Calculated properties

[DFT-PBE] Li2SrNb2O7 (space group Cmcm), neutral Nb vacancy, 24-atom cell: avg. 1NN radial relaxation around the defect (+ outward, − inward) = 0.202 Å, largest host-atom relaxation distance = 0.475 Å
[DFT-PBE] Mo6InAs (space group Pm-3), neutral As vacancy, 32-atom cell: avg. 1NN radial relaxation around the defect (+ outward, − inward) = -0.063 Å, largest host-atom relaxation distance = 0.068 Å
[DFT (r2SCAN)] Cu2LaGe2 (space group I4/mmm), neutral germanium monovacancy, 25-atom host supercell: avg. 1NN radial relaxation around the defect (+ outward, − inward) = -0.120 Å, largest host-atom relaxation distance = 0.160 Å
[DFT (r2SCAN)] NiLi2O2 (space group Immm), neutral oxygen monovacancy, 45-atom host supercell: avg. 1NN radial relaxation around the defect (+ outward, − inward) = 0.038 Å, largest host-atom relaxation distance = 0.170 Å
[DFT (r2SCAN)] Ir3Al (space group Pm-3m), neutral Al vacancy, 32-atom cell: avg. 1NN radial relaxation around the defect (+ outward, − inward) = -0.035 Å, largest host-atom relaxation distance = 0.035 Å
[DFT (r2SCAN)] LiCrSi2O6 (space group C2/c), neutral Si vacancy, 40-atom cell: avg. 1NN radial relaxation around the defect (+ outward, − inward) = 0.177 Å, largest host-atom relaxation distance = 1.673 Å
[DFT-PBE] CuPt-ordered Ga2PAs, neutral phosphorus monovacancy, 28-atom host supercell: avg. 1NN radial relaxation around the defect (+ outward, − inward) = -0.167 Å, largest host-atom relaxation distance = 0.663 Å
[DFT-PBE] Al10MoTi (space group P312), neutral titanium antisite on the aluminum site (site 4 of 5), 36-atom host supercell: avg. 1NN radial relaxation around the defect (+ outward, − inward) = 0.012 Å, largest host-atom relaxation distance = 0.028 Å
[DFT-PBE] vacancy-ordered double perovskite SnCs2Cl6, neutral tin monovacancy, 36-atom host supercell: avg. 1NN radial relaxation around the defect (+ outward, − inward) = -0.377 Å, largest host-atom relaxation distance = 1.952 Å
[DFT-PBE] Cs5AgSe3 (space group P31m), neutral Cs vacancy (3-fold site), 27-atom cell: avg. 1NN radial relaxation around the defect (+ outward, − inward) = 0.303 Å, largest host-atom relaxation distance = 0.323 Å
[DFT-PBEsol] Ti2NbHfO8 (space group Cmm2), neutral titanium monovacancy (site 2 of 2), 24-atom host supercell: avg. 1NN radial relaxation around the defect (+ outward, − inward) = 0.171 Å, largest host-atom relaxation distance = 0.270 Å
[PBE+D3(BJ)] SnSSe (space group P3m1), neutral sulfur monovacancy (site 4 of 4), 36-atom host supercell: avg. 1NN radial relaxation around the defect (+ outward, − inward) = 0.052 Å, largest host-atom relaxation distance = 0.634 Å
[DFT-PBEsol] Ga2InN3 (space group I-4m2), neutral indium monovacancy, 30-atom host supercell: avg. 1NN radial relaxation around the defect (+ outward, − inward) = 0.084 Å, largest host-atom relaxation distance = 0.109 Å
[DFT-PBE] Ge7Si (space group Amm2), neutral germanium monovacancy (site 1 of 5), 32-atom host supercell: avg. 1NN radial relaxation around the defect (+ outward, − inward) = -0.249 Å, largest host-atom relaxation distance = 0.393 Å
[PBE+D3(BJ)] GaInSSe (space group P3m1), neutral selenium antisite on the sulfur site (site 4 of 4), 48-atom host supercell: avg. 1NN radial relaxation around the defect (+ outward, − inward) = 0.064 Å, largest host-atom relaxation distance = 0.065 Å
[DFT (r2SCAN)] Si2GeSn (space group P3m1), neutral silicon antisite on the tin site, 36-atom host supercell: avg. 1NN radial relaxation around the defect (+ outward, − inward) = -0.173 Å, largest host-atom relaxation distance = 0.178 Å